First-principles data

Within optB88-vdW//r2SCAN+rVV10, the reaction O-[C3H9Si]* + HfCpCl3 → O-Hf(C5H5)Cl2* + [C3H9Si]Cl (HfCpCl3 = trichloro(cyclopentadienyl)hafnium) at a full inhibitor layer of (dimethylamino)trimethylsilane (bound by SiMe3(NMe2) + H* → SiC3H9* + C2H7N; 2.8 per nm²), less one molecule per cell, on amorphous SiO$_{2}$ surface with an OH density of 4.1 nm⁻² (1.45 nm² cell) (remark: not checked against measurements; one patch of a glass that a learned potential made; the slab has a lower form) is found to have an apparent barrier (transition state vs. separated reactants) of 1.03 eV, an activation energy from the adsorbed state of 2.00 eV, an energy of the adsorbed products relative to the separated reactants of -0.03 eV and a net reaction energy with reactants and products at infinite separation of -0.08 eV.